Calculations on BaNbVO6 [P3, trigonal] (for T = 300 K) with r2SCAN meta-GGA yield a cubic forces at classical thermal displacements percent of harmonic of 14, a four phonon percent of heat carrying phonons scattering of 9 and a tunnelling percent of conductivity of 14.
With r2SCAN meta-GGA, we obtain for InB5O8(OH)2 [C2, monoclinic] (for T = 300 K) a cubic forces at classical thermal displacements percent of harmonic of 11, a four phonon percent of heat carrying phonons scattering of 7 and a tunnelling percent of conductivity of 3.
With r²SCAN+U, we obtain for BiFePtO6 [P-31c, trigonal] (for T = 600 K) a cubic forces at classical thermal displacements percent of harmonic of 22, a four phonon percent of heat carrying phonons scattering of 6 and a tunnelling percent of conductivity of 7.
Calculations on AlCrSnO6 [P42nm] (at 600 K) with r²SCAN+U yield a cubic forces at classical thermal displacements percent of harmonic of 21, a four phonon percent of heat carrying phonons scattering of 7 and a tunnelling percent of conductivity of 17.